DFT results

At the LAK level, A15 Mo₃Al shows a density of states within about 0.4 eV of the Fermi level of 0.436 states/eV per atom.

According to DFT (r2SCAN), monoclinic Rb₃LaCl₆ (#12) (remark: without LO-TO splitting) has a top optical phonon of 251 cm⁻¹.

According to CHGNet 0.3.0 (machine-learned potential), monoclinic Cu₂HgSiS₄ (#7) (+1.5% shear deformation between [001] and [010]) has a lowest optical phonon at the zone centre (negative if imaginary) of 23.33 cm⁻¹.

At the DFT (r2SCAN) level, Hf2Ti2CN3 (P4mm) shows a density of states within about 0.2 eV of the Fermi level of 0.303 states/eV per atom.

According to r²SCAN+SOC, MgMo4AlC2 (P-6m2) has an energy of formation of -0.10 eV per atom.

At the DFT (r2SCAN) level, CuGePS (R3m) (remark: without LO-TO splitting) shows a top optical phonon of 408 cm⁻¹.

According to DFT (PBEsol), NbCo2Zn (Fm-3m) (+2.4% biaxial strain in the (001) plane, other dimensions held) (remark: without LO-TO splitting) has a top optical phonon of 214 cm⁻¹.

According to r²SCAN+SOC, BaSr3ZnCd (Amm2) has a density of states within about 0.4 eV of the Fermi level of 0.877 states/eV per atom and an energy of mixing from Ba4ZnCd and Sr4ZnCd in the Cmmm structure of 5.619 meV/atom.